DFT results

At the r²SCAN level, triclinic Cs2Se2O7 (P1) (gap: HSE06, wavelength: 589, thickness: 500) shows a calculated Kane energy of the transition across the least direct gap of 0.00 eV. At the r²SCAN level, TaReOs (I4mm) shows a volume of 15.7 Å³/atom. At the r²SCAN level, monoclinic CuBeGaSe3 (Cm) shows a volume of 20.2 Å³/atom. At the r²SCAN level, trigonal MgGa2C2 (P-3m1) shows a volume of 11.9 Å³/atom.